At the PBEsol level, W2NbCrN4 [P3m1] (+2% isotropic strain within the (0001) plane) shows a N(E) within ~0.4 eV of EF of 0.506 states/eV per atom, a strain energy Es of 17.38 meV atom⁻¹ and a ⟨σ∥⟩ (tension positive) of 13.82 GPa.
According to rev-vdW-DF2, PbSi5C5Sn [P3m1] (+1.6% isotropic strain within the (0001) plane) has a N(E) within ~0.4 eV of EF of 0.139 states/eV per atom, a strain energy Es of 9.129 meV atom⁻¹ and a ⟨σ∥⟩ (tension positive) of 6.511 GPa.
At the rev-vdW-DF2 level, ScBN2 [Amm2] (on the lattice of AlBN2) shows a N(E) within ~0.4 eV of EF of 0.171 states/eV per atom.
At the PBE level, MnHg3 [P4/mmm] shows a N(E) within ~0.4 eV of EF of 0.518 states/eV per atom and a highest spin moment of any atom of 4.030 μ_B.
At the PBE level, Ti3TaNb4Ru8 [P4mm] shows a N(E) within ~0.4 eV of EF of 0.789 states/eV per atom.
According to r2SCAN, Ti2CN [Cmmm] (+1.2% [001]/[100] shear strain) has a N(E) within ~0.4 eV of EF of 0.307 states/eV per atom, a strain energy Es of 0.898 meV atom⁻¹ and a shear component of the stress tensor of 2.466 GPa.
According to LDA, Zr2WMoS8 [Pm] (+2% isotropic strain within the (001) plane) has a N(E) within ~0.4 eV of EF of 0.585 states/eV per atom.
According to PBE, Ru2CoPdSi8 [R3m] has a N(E) within ~0.4 eV of EF of 0.374 states/eV per atom.
According to PBE, YSbSe4 [Cmc21] (under 1.5 GPa pressure) has a N(E) within ~0.4 eV of EF of 0.316 states/eV per atom.
According to r2SCAN, NaMnVF6 [P42nm] has a N(E) within ~0.4 eV of EF of 0.360 states/eV per atom, a spin polarization near the Fermi level of 100 % and a highest spin moment of any atom of 4.602 μ_B.
At the r²SCAN+D4 level, ordered Sr0.25Ca0.75Si2 [C222] (remark: doubtful) shows a N(E) within ~0.4 eV of EF of 0.256 states/eV per atom.
According to PBEsol+D3(BJ), Sn2Te3S [Cm] (+3% biaxial strain in the (010) plane) has a N(E) within ~0.4 eV of EF of 0.412 states/eV per atom.